Simulation summary

Within DFT (PBEsol), CsKNa2Te2 in P-3m1 is found to have an ε(0) of 9.
Sb4SSeTe4 in Pm was studied in LAK (remark: doubtful: it includes the strain energy of another functional's geometry), where its ΔH_f equals -0.1 eV per atom.
Within DFT (r2SCAN), Pb5SnS4Se2 in P-3m1 is found to have a lowest optical-branch frequency at the BZ center (negative for an imaginary mode) of -49.01 cm^-1.
Within hybrid DFT (HSE06), NiMgGe in P4/nmm (at the lattice parameters of NiAlGe) is found to have a D(E) averaged from about 0.2 eV below to about 0.2 eV above E_F of 0.367 states/eV per atom.
Within DFT-LDA, In4GaPSb4 in R3m is found to have a ΔH_f of -0.1 eV per atom.
Within hybrid DFT (HSE06), HfZrCSb in P6_3mc is found to have a V/N of 18 Å³ per atom.
Within DFT (r2SCAN), Na2V2Br5Cl in Amm2 (remark: not the ground state; without LO-TO splitting) is found to have a top zone-centre optical mode of 295 cm^-1.
Within HISS, MgAgZn2 in P4/mmm (at the lattice parameters of MgPdZn2) is found to have a lowest optical-branch frequency at the BZ center (negative for an imaginary mode) of 120.3 cm^-1.
Within MACE-MPA-0 (machine-learned potential), Fe6GaGe in P4/mmm is found to have an incompressibility of 159 GPa.
Cs2LiAlCl6 in Fm-3m was studied in DFT (PBEsol), where its m_e* equals 0.50 m0.
Within hybrid DFT (HSE06), RbAsS2 in Cc is found to have a computed band-gap energy of 2.8 eV.
Within hybrid DFT (HSE06), Cs2Sr2AsSb in P4mm is found to have a computed band-gap energy of 1.7 eV.
Within r2SCAN+D4, K2CN2 in C2/m is found to have a mean high-frequency relative permittivity of 2.621 and a directionally averaged long-wavelength refractive index of 1.619.
RuNO2F6 in Cmmm (under 3 GPa) was studied in rVV10 (remark: doubtful: it relaxed to a cell whose proportions differ from the given one's by over 8%), where its V/N equals 12 Å³ per atom.
NaLi3S2 in P-4m2 was studied in DFT (PBEsol), where its computed band-gap energy equals 3.3 eV.
Within PBEsol+SOC, Cu2SnSiO6 in Pmm2 (shear strain of +2.25% between the [100] and [010] directions) (remark: not the ground state) is found to have a net spin moment of 0.2 μ_B/atom.
Within SevenNet-0+D3(BJ) (machine-learned potential), ZnSiSb2 in I-42d ((100) plane strained biaxially by +1%, remaining dimensions unchanged) (remark: without LO-TO splitting) is found to have a top zone-centre optical mode of 312 cm^-1.
2H delafossite copper aluminum oxide ((11-20) plane strained biaxially by -3.6%, remaining dimensions unchanged) was studied in r2SCANh, where its computed band-gap energy equals 3.4 eV.
Within LAK, Sr4PBiO in I4mm (remark: doubtful) is found to have a hole effective mass m_h* harmonically averaged over directions of 0.364 m0.
Zr2As2O in C2/m was studied in MS0, where its computed band-gap energy equals 0.0 eV.
CsNa2P in R-3m was studied in hybrid DFT (HSE06), where its V/N equals 33 Å³ per atom.
LiScTe2 in R-3m was studied in DFT (r2SCAN), where its V/N equals 26 Å³ per atom.
Within PET-MAD-S 1.6 (machine-learned potential), Nb2W5 in R-3m (remark: without LO-TO splitting) is found to have a top zone-centre optical mode of 219 cm^-1.
CdI2-type nickel dioxide (shear strain of +4.5% between the [11-20] and [0001] directions) was studied in HSE06+D3, where its mean nearest-neighbor separation equals 1.846 angstrom, its shortest O nearest-neighbour distance equals 1.846 angstrom and its maximum first-shell O–neighbour separation r_max equals 1.847 angstrom.